DFT results

1. LiBa3Sc2InAs2O5 (#119): r²SCAN modulus of rigidity (G) 51 GPa, modulus of elasticity 126 GPa
2. Co4Ge (I4/m), double counting: fixed, bands: r2scan, kelvin: 600: r2SCAN+DMFT at 600 K with a fixed double counting, paramagnetic paramagnetic DMFT band gap 0.0 eV, maximum single-axis long-lived local moment of the paramagnetic phase from DMFT 0.73 μB, largest equal-time local moment ⟨m_z²⟩^(1/2) from dynamical mean-field theory (DMFT) 1.54 μB